Calculated properties

ScInN2 (Pmmn) | PET-MAD-S 1.6 (machine-learned potential) | softest optical mode frequency at q = 0 (negative if unstable): 120.9 cm⁻¹
CrVHfN3 (I4mm) | MACE-MPA-0 (machine-learned potential) | softest optical mode frequency at q = 0 (negative if unstable): 96.36 cm⁻¹
O3-NaCoO2, uniaxial [0001] strain of -4.5%, laterally clamped | PBEsol | softest optical mode frequency at q = 0 (negative if unstable): 234.9 cm⁻¹
antiperovskite Ca3SbN, uniaxial strain ∥ [110]: -1% | PBE | softest optical mode frequency at q = 0 (negative if unstable): 104.3 cm⁻¹